{"formula": "Pt2CuAl", "sg": "Cmmm", "xc": "RPA@r2SCAN", "heat of formation [eV/atom]": -0.69}
{"formula": "trigonal BaCdO₂", "sg": "P3₁21", "xc": "LDA", "remark": "doubtful", "directionally averaged hole effective mass (harmonic mean) [m_e]": 4.080}
{"formula": "trigonal NiAgIn₂", "sg": "P-3m1", "xc": "r2SCAN", "unit-cell edge length a [Å]": 4.196, "unit-cell parameter c [Å]": 5.235, "ρ_calc [g/cc]": 8.244, "average nearest-neighbor distance ⟨d_NN⟩ [Å]": 2.626, "Ag–neighbour distance averaged over the 8 closest atoms [Å]": 2.823}
{"formula": "hexagonal Co₃Ni", "sg": "P-6m2", "xc": "r2SCAN", "magnetic moment per atom [Bohr magnetons per atom]": 1.51}
{"formula": "hexagonal YTeH", "sg": "P-6m2", "case": "uniaxial strain ∥ [0001]: -3.6%", "xc": "DD-RSH-CAM", "calculated direct gap E_g,dir [eV]": 2.039}
{"formula": "tetragonal CoMoCu", "sg": "P4/nmm", "xc": "PBEsol", "volume [Å³/atom]": 12.4}
{"formula": "TlAlNAs", "sg": "R3m", "xc": "PBEsol", "volume [Å³/atom]": 18.5}
{"formula": "tetragonal Ti₄RhAg", "sg": "P4/mmm", "xc": "r2SCAN+SOC", "DOS within ~0.2 eV of E_F [states/eV per atom]": 0.550}
{"formula": "Ba2ScAlO5", "sg": "Imma", "xc": "HSE06", "calculated direct gap E_g,dir [eV]": 4.734}
{"formula": "trigonal LaCoPoO₆", "sg": "P312", "xc": "Hartree-Fock", "volume [Å³/atom]": 13.7}
{"formula": "monoclinic BeMg₃Te₂S₂", "sg": "Cm", "xc": "PBEsol", "compression modulus [GPa]": 50}
{"formula": "hexagonal LiAuC₂", "sg": "P-6m2", "xc": "mBJ+SOC", "calculated band gap E_g [eV]": 1.78}
{"formula": "MgCdZn3Te5", "sg": "Imm2", "xc": "r2SCAN", "remark": "without LO-TO splitting", "ω_max(Γ) [cm^-1]": 290}
{"formula": "tetragonal V₂SiSb₃", "sg": "P-4m2", "xc": "HISS+SOC", "calculated band gap E_g [eV]": 0.00}
{"formula": "cubic Ti₂NbAu", "sg": "Fm-3m", "xc": "OFR2", "heat of formation [eV/atom]": -0.24}
{"formula": "cubic CuAgZn₂", "sg": "Fm-3m", "xc": "AM05", "DOS within ~0.2 eV of E_F [states/eV per atom]": 0.236, "average Fermi velocity [10⁵ m/s]": 14.15}
{"formula": "tetragonal K₂Ca₂BiAs", "sg": "P4mm", "xc": "MACE-MPA-0 (machine-learned potential)", "volume [Å³/atom]": 36.5}
{"formula": "ecandrewsite (zinc metatitanate)", "case": "(0001) biaxial strain, ε = +2.4%", "xc": "PBEsol", "volume [Å³/atom]": 10.5}
{"formula": "Y2HfTi3Ir4", "sg": "C222", "case": "-1.6% uniaxial strain along [100]", "xc": "PET-OMAD-S (machine-learned potential)", "volume [Å³/atom]": 19.2}
{"formula": "orthorhombic HfSiGe₂O₈", "sg": "Cmmm", "case": "at the lattice parameters of HfTiGe₂O₈", "xc": "HSE06", "calculated direct gap E_g,dir [eV]": 3.575}
{"formula": "Ta2Nb2GeSi", "sg": "P4mm", "xc": "r2SCAN-L", "DOS within ~0.2 eV of E_F [states/eV per atom]": 0.492}
{"formula": "monoclinic In₄Se₅S", "sg": "Cm", "xc": "RS-DDH", "calculated band gap E_g [eV]": 1.27}
{"formula": "orthorhombic Ti₄Ta₄SiGe₃", "sg": "Amm2", "case": "(100) in-plane biaxial strain of +2.4%, no out-of-plane cell relaxation", "xc": "r2SCAN", "DOS within ~0.4 eV of E_F [states/eV per atom]": 0.587, "strain energy E_s [meV/atom]": 23.70, "mean in-plane normal stress in the tension-positive convention [GPa]": 8.829}
{"formula": "Ca2HfS4", "sg": "I4/mmm", "xc": "HSE06", "calculated band gap E_g [eV]": 0.73}